DFT results

When an O atom (bonded to 3 Ga; 3.81 Å from the defect) at an O vacancy holding one H (charge -1; as H on metal; the missing O was bonded to 1 In and 2 Ga; nearest metals Ga at 1.4 Å, Ga at 1.6 Å, In at 2.4 Å, Ga at 2.9 Å and Ga at 3.4 Å) in amorphous In-Ga oxide (In:Ga = 1:5) is calculated with r2SCAN meta-GGA (remark: such values missed their lab check; a learned potential made the glass; metals trap two of the electrons, and in HSE06 such forms are almost never as stable as charge +1), the ¹⁷O quadrupole coupling C_Q (eQV_zz/h) is 4.72 MHz and the quadrupolar asymmetry parameter ηQ is 0.11. We ran LAK on r²SCAN geometries on an O atom (bonded to 1 In and 2 Zn; to 1 In and 3 Zn without the defect; 3.43 Å from the defect) at an O vacancy with one H 3.2 Å away (charge -1; as H on metal; the missing O was bonded to 4 Zn; the metals nearest to the vacant site are Zn at 1.5 Å, Zn at 1.6 Å, Zn at 2.0 Å, Zn at 2.7 Å and Zn at 3.2 Å) in In-Zn-O in the amorphous phase (In:Zn at. ratio 1:3) (remark: such values missed their lab check; a learned potential made the glass; it may ionize in a larger cell; metals trap two of the electrons, and in HSE06 such forms are almost never as stable as charge +1) and found that its ¹⁷O quadrupole coupling C_Q (eQV_zz/h) is 3.41 MHz. We ran LAK on r²SCAN geometries on an O atom (bonded to 2 Ga and 1 Zn; 3.51 Å from the defect) at an O vacancy (charge 0; the missing O was bonded to 2 Ga and 1 Zn; nearest metals Ga at 1.5 Å, Zn at 1.8 Å, In at 2.5 Å, Ga at 3.0 Å and Zn at 3.2 Å) in a-In–Ga–Zn–O with cation ratio In:Ga:Zn = 2:3:1 (remark: such values missed their lab check; a learned potential made the glass) and found that its ¹⁷O quadrupole coupling C_Q (eQV_zz/h) is 5.80 MHz. We ran LAK on r²SCAN geometries on an O atom (bonded to 3 In and 1 Ga; 3.99 Å from the defect) at interstitial H (charge -1; as a hydroxyl; nearest metals In at 2.5 Å, In at 2.5 Å, Ga at 2.5 Å, Ga at 2.6 Å and In at 2.6 Å) in In-Ga-O in the amorphous phase (In:Ga at. ratio 1:2) (remark: such values missed their lab check; a learned potential made the glass; metals trap two of the electrons, and in HSE06 such forms are almost never as stable as charge +1) and found that its ¹⁷O quadrupole coupling C_Q (eQV_zz/h) is 1.53 MHz. When an O atom (bonded to 1 In, 1 Ga and 1 Zn; 2.91 Å from the defect) at an O vacancy holding one H (charge -1; as H on metal; the missing O was bonded to 3 Ga; nearest metals Ga at 1.7 Å, Ga at 1.7 Å, Ga at 1.7 Å, Ga at 3.5 Å and Ga at 3.7 Å) in amorphous In-Ga-Zn oxide (In:Ga:Zn = 1:4:1) is calculated with r2SCAN meta-GGA (remark: such values missed their lab check; a learned potential made the glass; metals trap two of the electrons, and in HSE06 such forms are almost never as stable as charge +1; the sign means little, as η is near 1), the ¹⁷O quadrupole coupling C_Q (eQV_zz/h) is -4.58 MHz and the quadrupolar asymmetry parameter ηQ is 0.96. When an O atom (bonded to 1 In, 1 Ga and 1 Zn; 3.31 Å from the defect) at interstitial H (charge -1; as H on metal; nearest metals Zn at 1.7 Å, In at 2.0 Å, Ga at 3.0 Å, In at 3.3 Å and Zn at 3.4 Å) in a-In–Ga–Zn–O with cation ratio In:Ga:Zn = 3:2:1 is calculated with r2SCAN meta-GGA (remark: such values missed their lab check; a learned potential made the glass; usually not the lowest form at this charge; includes a lasting rearrangement of the glass), the ¹⁷O quadrupole coupling C_Q (eQV_zz/h) is 5.22 MHz and the quadrupolar asymmetry parameter ηQ is 0.84. We ran HSE06 on r²SCAN geometries on an O atom (bonded to 1 In and 2 Ga; 3.26 Å from the defect) at an O vacancy (charge 0; the missing O was bonded to 2 In and 1 Ga; nearest metals Ga at 1.6 Å, In at 2.0 Å, In at 2.6 Å, In at 3.1 Å and In at 3.4 Å) in amorphous In-Ga oxide (In:Ga = 2:1) (remark: such values missed their lab check; a learned potential made the glass) and found that its ¹⁷O quadrupole coupling C_Q (eQV_zz/h) is 4.63 MHz. When an O atom (bonded to 1 Ga and 3 Zn at 1.83 to 2.31 Å) in amorphous Ga-Zn oxide (Ga:Zn = 1:1) (defect-free, quenched sample 3) is calculated with r2SCAN meta-GGA (remark: such values missed their lab check; a learned potential made the glass), the ¹⁷O quadrupole coupling C_Q (eQV_zz/h) is -3.69 MHz and the quadrupolar asymmetry parameter ηQ is 0.87. We ran LAK on r²SCAN geometries on an O atom (neighbours Ga at 1.82 Å (which has 4 O), Zn at 1.95 Å (4 O), Ga at 2.01 Å (4 O); 2.88 Å from the defect) at an O vacancy (charge 0; the missing O was bonded to 3 Ga; nearest metals Ga at 1.5 Å, Ga at 1.5 Å, Ga at 2.0 Å, Ga at 3.2 Å and Zn at 3.3 Å) in Ga-Zn-O in the amorphous phase (Ga:Zn at. ratio 5:1) (remark: such values missed their lab check; a learned potential made the glass) and found that its ¹⁷O quadrupole coupling C_Q (eQV_zz/h) is 4.52 MHz and its quadrupolar asymmetry parameter ηQ is 0.48. We ran LAK on r²SCAN geometries on an O atom (bonded to 3 Ga; 3.05 Å from the defect) at interstitial H (charge -1; as a hydroxyl; nearest metals Ga at 2.4 Å, Ga at 2.5 Å, Ga at 2.6 Å, Ga at 2.8 Å and Zn at 3.0 Å) in Ga-Zn-O in the amorphous phase (Ga:Zn at. ratio 2:1) (remark: such values missed their lab check; a learned potential made the glass; metals trap two of the electrons; includes a lasting rearrangement of the glass) and found that its ¹⁷O quadrupole coupling C_Q (eQV_zz/h) is 5.64 MHz. We ran r2SCAN meta-GGA on an O atom (bonded to 2 Ga and 1 Zn; 3.60 Å from the defect) at interstitial H (charge +1; as a hydroxyl; nearest metals Ga at 2.4 Å, Ga at 2.5 Å, Zn at 2.6 Å, Zn at 2.7 Å and Ga at 2.9 Å) in a-In–Ga–Zn–O with cation ratio In:Ga:Zn = 1:3:6 (remark: such values missed their lab check; a learned potential made the glass) and found that its ¹⁷O quadrupole coupling C_Q (eQV_zz/h) is 4.82 MHz and its quadrupolar asymmetry parameter ηQ is 0.39. When an O atom (bonded to 4 In at 2.08 to 2.58 Å) in amorphous In₂O₃ (pristine, quenched model 5) is calculated with HSE06 on r²SCAN geometries (remark: such values missed their lab check; a learned potential made the glass), the ¹⁷O quadrupole coupling C_Q (eQV_zz/h) is 4.79 MHz. When an O atom (bonded to 3 In and 1 Zn; 2.56 Å from the defect) at an O vacancy with one H 2.6 Å away (charge -1; as H on metal; the missing O was bonded to 2 In and 2 Zn; the metals nearest to the vacant site are In at 1.6 Å, In at 2.0 Å, Zn at 2.2 Å, Zn at 2.3 Å and Ga at 3.4 Å) in amorphous InGaZnO4 of low density (5.24 g/cm³) is calculated with LAK on r²SCAN geometries (remark: such values missed their lab check; a learned potential made the glass; metals trap two of the electrons, and in HSE06 such forms are almost never as stable as charge +1), the ¹⁷O quadrupole coupling C_Q (eQV_zz/h) is 1.85 MHz. When an O atom (bonded to 3 Ga; 2.76 Å from the defect) at an O vacancy holding two H (charge +2; as one H on metal and a hydroxyl; the missing O was bonded to 3 Ga; nearest metals Ga at 1.9 Å, Ga at 2.3 Å, Ga at 2.5 Å, Ga at 2.7 Å and Ga at 2.9 Å) in amorphous Ga₂O₃ is calculated with HSE06 on r²SCAN geometries (remark: such values missed their lab check; a learned potential made the glass), the ¹⁷O quadrupole coupling C_Q (eQV_zz/h) is 4.87 MHz. We ran r2SCAN meta-GGA on an O atom (bonded to 2 In and 1 Zn; 3.99 Å from the defect) at an O vacancy (charge +2; the missing O was bonded to 4 In; nearest metals In at 2.2 Å, In at 2.5 Å, In at 2.5 Å, In at 2.6 Å and In at 3.1 Å) in a-In–Ga–Zn–O with cation ratio In:Ga:Zn = 4:1:1 (remark: such values missed their lab check; a learned potential made the glass) and found that its ¹⁷O quadrupole coupling C_Q (eQV_zz/h) is 5.77 MHz and its quadrupolar asymmetry parameter ηQ is 0.40. When an O atom (bonded to 4 In at 2.14 to 2.43 Å) in In-Zn-O in the amorphous phase (In:Zn at. ratio 5:1) (pristine, quenched model 7) is calculated with HSE06 on r²SCAN geometries (remark: such values missed their lab check; a learned potential made the glass), the ¹⁷O quadrupole coupling C_Q (eQV_zz/h) is -2.83 MHz. When an O atom (bonded to 1 Ga and 3 Zn; 3.00 Å from the defect) at interstitial H (charge -1; as a hydroxyl; nearest metals Zn at 2.3 Å, Zn at 2.5 Å, Zn at 2.5 Å, Zn at 2.6 Å and Zn at 2.9 Å) in a-In–Ga–Zn–O with cation ratio In:Ga:Zn = 1:1:4 is calculated with LAK on r²SCAN geometries (remark: such values missed their lab check; a learned potential made the glass; metals trap two of the electrons, and in HSE06 such forms are almost never as stable as charge +1; includes a lasting rearrangement of the glass), the ¹⁷O quadrupole coupling C_Q (eQV_zz/h) is 2.76 MHz. When an O atom (bonded to 3 In and 2 Zn; 2.92 Å from the defect) at interstitial H (charge +1; as a hydroxyl; nearest metals In at 2.5 Å, Zn at 2.6 Å, In at 2.6 Å, Zn at 2.7 Å and Zn at 2.8 Å) in a-In–Ga–Zn–O with cation ratio In:Ga:Zn = 2:1:3 is calculated with r2SCAN meta-GGA (remark: such values missed their lab check; a learned potential made the glass), the ¹⁷O quadrupole coupling C_Q (eQV_zz/h) is -2.16 MHz and the quadrupolar asymmetry parameter ηQ is 0.89. We ran LAK on r²SCAN geometries on an O atom (neighbours Ga at 1.82 Å (which has 4 O), Ga at 1.88 Å (4 O), Zn at 2.03 Å (5 O); 3.13 Å from the defect) at an O vacancy (charge 0; the missing O was bonded to 2 Ga and 1 Zn; nearest metals Ga at 1.6 Å, Ga at 1.9 Å, Zn at 2.6 Å, Ga at 3.0 Å and Ga at 3.1 Å) in a-In–Ga–Zn–O with cation ratio In:Ga:Zn = 1:2:1 (remark: such values missed their lab check; a learned potential made the glass) and found that its ¹⁷O quadrupole coupling C_Q (eQV_zz/h) is 5.60 MHz and its quadrupolar asymmetry parameter ηQ is 0.08. We ran r2SCAN meta-GGA on an O atom (bonded to 3 In and 1 Zn; 3.26 Å from the defect) at interstitial H (charge +1; as a hydroxyl; nearest metals Zn at 2.2 Å, In at 2.6 Å, In at 2.7 Å, In at 2.7 Å and In at 2.9 Å) in In-Zn-O in the amorphous phase (In:Zn at. ratio 1:1) (remark: such values missed their lab check; a learned potential made the glass) and found that its ¹⁷O quadrupole coupling C_Q (eQV_zz/h) is -1.96 MHz and its quadrupolar asymmetry parameter ηQ is 0.87. We ran HSE06 on r²SCAN geometries on an O atom (bonded to 1 Ga and 3 Zn; 3.86 Å from the defect) at interstitial H (charge +1; as a hydroxyl; nearest metals Zn at 2.5 Å, Ga at 2.5 Å, Zn at 2.6 Å, Zn at 2.9 Å and Zn at 3.1 Å) in Ga-Zn-O in the amorphous phase (Ga:Zn at. ratio 1:2) (remark: such values missed their lab check; a learned potential made the glass) and found that its ¹⁷O quadrupole coupling C_Q (eQV_zz/h) is -2.86 MHz. When an O atom (bonded to 1 Ga and 3 Zn at 1.85 to 2.14 Å) in amorphous Ga-Zn oxide (Ga:Zn = 1:5) (defect-free, quenched sample 6) is calculated with HSE06 on r²SCAN geometries (remark: such values missed their lab check; a learned potential made the glass), the ¹⁷O quadrupole coupling C_Q (eQV_zz/h) is -3.54 MHz. When an O atom (bonded to 3 Ga; 2.68 Å from the defect) at an O vacancy holding one H (charge +1; as H on metal; the missing O was bonded to 1 In and 2 Ga; nearest metals Ga at 1.9 Å, Ga at 1.9 Å, In at 2.4 Å, In at 3.4 Å and Ga at 3.5 Å) in In-Ga-O in the amorphous phase (In:Ga at. ratio 1:1) is calculated with r2SCAN meta-GGA (remark: such values missed their lab check; a learned potential made the glass), the ¹⁷O quadrupole coupling C_Q (eQV_zz/h) is 5.89 MHz and the quadrupolar asymmetry parameter ηQ is 0.04. We ran LAK on r²SCAN geometries on an O atom (neighbours In at 2.14 Å (which has 4 O), In at 2.14 Å (4 O), In at 2.17 Å (6 O), Zn at 2.19 Å (4 O); 1.96 Å from the defect) at an O vacancy holding one H (charge -1; as H on metal; the missing O was bonded to 3 In and 1 Zn; nearest metals In at 2.0 Å, Zn at 2.2 Å, In at 2.3 Å, In at 2.3 Å and Ga at 3.0 Å) in amorphous In-Ga-Zn oxide (In:Ga:Zn = 3:1:1) (remark: such values missed their lab check; a learned potential made the glass; it may ionize in a larger cell; metals trap two of the electrons, and in HSE06 such forms are almost never as stable as charge +1; includes a lasting rearrangement of the glass) and found that its ¹⁷O quadrupole coupling C_Q (eQV_zz/h) is -2.11 MHz and its quadrupolar asymmetry parameter ηQ is 0.81. When an O atom (bonded to 3 In and 1 Zn at 1.98 to 2.30 Å) (the lower in coupling of 2 such) in In-Zn-O in the amorphous phase (In:Zn at. ratio 2:1) (pristine, quenched model 6) is calculated with r2SCAN meta-GGA (remark: such values missed their lab check; a learned potential made the glass), the ¹⁷O quadrupole coupling C_Q (eQV_zz/h) is 1.58 MHz and the quadrupolar asymmetry parameter ηQ is 0.73. When an O atom (bonded to 4 Zn at 1.95 to 2.02 Å) in In-Zn-O in the amorphous phase (In:Zn at. ratio 1:2) (pristine, quenched model 4) is calculated with HSE06 on r²SCAN geometries (remark: such values missed their lab check; a learned potential made the glass), the ¹⁷O quadrupole coupling C_Q (eQV_zz/h) is -2.48 MHz. When an O atom (neighbours Ga at 1.84 Å (which has 4 O), Zn at 1.91 Å (4 O), In at 2.13 Å (5 O), In at 2.51 Å (6 O); 2.54 Å from the defect) at an O vacancy with one H 2.5 Å away (charge -1; as H on metal; the missing O was bonded to 2 In and 1 Ga; the metals nearest to the vacant site are In at 1.4 Å, Ga at 1.6 Å, In at 2.2 Å, In at 3.2 Å and In at 3.5 Å) in amorphous In-Ga-Zn oxide (In:Ga:Zn = 10:1:1) is calculated with r2SCAN meta-GGA (remark: such values missed their lab check; a learned potential made the glass; metals trap two of the electrons, and in HSE06 such forms are almost never as stable as charge +1), the ¹⁷O quadrupole coupling C_Q (eQV_zz/h) is 4.13 MHz and the quadrupolar asymmetry parameter ηQ is 0.59.